Calculated properties

PET-MAD-S 1.6 (machine-learned potential) run on PbCdSSe in R3m, (11-20) surface plane, thickness t = 8.5 Å finished: specific surface energy = 0.34 J m⁻²
PBE run on Ti2PBr in P-6m2, (11-20) surface plane, thickness t = 6.7 Å finished: specific surface energy = 1.14 J m⁻²
PBEsol run on Zn2Sn2GeO8 in C2/m, (100) surface, 5.2 Å film finished: specific surface energy = 0.30 J m⁻²
PBEsol run on ordered Hf0.5Zr0.5C in R-3m, (10-10) surface plane, thickness t = 3.8 Å finished: specific surface energy = 3.02 J m⁻²
LDA run on NbMo2 in Fmmm, (100) surface plane, thickness t = 6.3 Å (remark: doubtful: it includes the strain energy of another functional's geometry) finished: specific surface energy = 3.64 J m⁻²
PET-MAD-S 1.6 (machine-learned potential) run on LiAl3 in I4/mmm, (100) surface plane, thickness t = 8.1 Å finished: specific surface energy = 0.98 J m⁻²
PBE run on SnBi in I-4m2, (100) surface plane, thickness t = 12.4 Å finished: specific surface energy = 0.22 J m⁻²
r2SCAN run on Sn2Ge2C in Cm, (010) surface, 3.9 Å film (remark: doubtful: it includes the strain energy of another functional's geometry) finished: specific surface energy = 0.48 J m⁻²
PET-OMat-S (machine-learned potential) run on In2GaAsSb2 in Imm2, (010) surface plane, thickness t = 6.7 Å finished: specific surface energy = 0.39 J m⁻²
PBEsol run on antifluorite dilithium telluride in Fm-3m, (111) surface plane, thickness t = 11.2 Å finished: specific surface energy = 0.27 J m⁻²
revTPSS run on BaSrF2Cl2 in Imma, (110) surface plane, thickness t = 8.6 Å (remark: doubtful: it includes the strain energy of another functional's geometry) finished: specific surface energy = 0.39 J m⁻²
PBE run on KZn2Ga2 in P4/nmm, (100) surface, 4.4 Å film finished: specific surface energy = 0.41 J m⁻²